Calculated properties

rev-vdW-DF2 on r2SCAN+rVV10 geometries run on one Ta adatom on free-standing monolayer 1H-MoS2 with two S vacancies, one per face at the closest possible separation, under 6% biaxial tensile strain (remark: not checked against measurements; leaving the opening costs more) finished: through-plane migration barrier across the sheet from the landing site = 1.24 eV
RPBE-D3(0) on r2SCAN+rVV10 geometries run on single F atom on free-standing 1L h-BN with a 21.8° 5–7 tilt grain boundary and B–B bonds, after relaxation the defect differs on its two sides, one called upper (remark: r2SCAN+rVV10 missed the one such barrier measured; bonds of the sheet break open; partly strain, at r2SCAN+rVV10's lattice constant) finished: barrier to pass through the sheet from where it lands, from above = 3.49 eV, bottom-to-top penetration barrier from the landing site = 2.98 eV, energy at the translocation transition state referenced to the gas-phase atom = 0.27 eV, saddle-point energy for passage through the sheet, referenced to ½ F2 = 1.24 eV, ΔE_TS (permeation, pristine-sheet adatom reference) = 2.06 eV
HSE06+rVV10 on r2SCAN+rVV10 geometries run on Hf adatom on a free-standing 1H-WSe2 monolayer with a nearest-neighbour Se divacancy in the top layer (remark: not checked against measurements; leaving the opening costs more) finished: penetration barrier from above, relative to the landing site = 4.71 eV, activation energy for passing through the sheet from below, starting from the landing site = 0.91 eV
rev-vdW-DF2 on r2SCAN+rVV10 geometries run on one Li atom on free-standing pristine monolayer 1H-WSe2, at 6% biaxial tension (remark: not checked against measurements) finished: through-plane migration barrier across the sheet from the landing site = 2.39 eV
r2SCAN+rVV10 run on single Zr atom on freestanding 1H-MoSe2 monolayer with one Se vacancy in the top Se layer (remark: not checked against measurements; from below, a trap on the path costs more to leave; the highest hop lies on one face, not in the crossing; assumes that the spin changes freely) finished: penetration barrier from above, relative to the landing site = 4.31 eV, activation energy for passing through the sheet from below, starting from the landing site = 0.63 eV
HSE06-D3(BJ) on r2SCAN+rVV10 geometries run on one H atom on free-standing graphene with a six-atom hole (one ring) whose 6 rim atoms each carry one H (remark: r2SCAN+rVV10 missed the one such barrier measured; changing places with one of the sheet's atoms may be far easier; changing places with one of the sheet's atoms is probably far easier; partly strain, at r2SCAN+rVV10's lattice constant) finished: through-sheet diffusion barrier measured from the landing position = 2.14 eV, energy at the translocation transition state referenced to the gas-phase atom = 0.18 eV, saddle-point energy for passage through the sheet, referenced to ½ H2 = 2.44 eV, ΔE_TS (permeation, pristine-sheet adatom reference) = 0.95 eV
r2SCAN+rVV10 run on Cr adatom on a free-standing 1H-MoS2 monolayer with a single top-side S vacancy, biaxially stretched by 4% (remark: not checked against measurements; the top is a crossing of two electronic states; assumes that the spin changes freely) finished: penetration barrier from above, relative to the landing site = 2.98 eV, activation energy for passing through the sheet from below, starting from the landing site = 2.20 eV
RPBE-D3(0) on r2SCAN+rVV10 geometries run on one Cl atom on free-standing graphene with a divacancy whose 4 rim atoms each carry one H (remark: r2SCAN+rVV10 missed the one such barrier measured; the atom probably desorbs more easily than it passes; partly strain, at r2SCAN+rVV10's lattice constant) finished: through-sheet diffusion barrier measured from the landing position = 3.74 eV
HSE06-D3(BJ) on r2SCAN+rVV10 geometries run on one H atom on free-standing monolayer h-BN with a six-atom hole (one ring) whose 6 rim atoms each carry one H (remark: r2SCAN+rVV10 missed the one such barrier measured; a lower path may be missing; changing places with one of the sheet's atoms may be far easier; changing places with one of the sheet's atoms is probably far easier; partly strain, at r2SCAN+rVV10's lattice constant) finished: through-sheet diffusion barrier measured from the landing position = 0.48 eV, energy at the translocation transition state referenced to the gas-phase atom = 0.19 eV, saddle-point energy for passage through the sheet, referenced to ½ H2 = 2.45 eV, ΔE_TS (permeation, pristine-sheet adatom reference) = 0.22 eV
HSE06+rVV10 on r2SCAN+rVV10 geometries run on one Sc atom on a free-standing trigonal-prismatic (1H) MoTe2 monolayer lacking one Te atom in the upper face and the Te atom directly beneath it (remark: not checked against measurements; a trap on the path costs more to leave; leaving the opening costs more) finished: through-plane migration barrier across the sheet from the landing site = 0.67 eV
rev-vdW-DF2 on r2SCAN+rVV10 geometries run on Re single atom on defective free-standing 1H-MoTe2 monolayer with one missing Mo atom (remark: not checked against measurements; a trap on the path costs more to leave; leaving the opening costs more) finished: through-plane migration barrier across the sheet from the landing site = 0.41 eV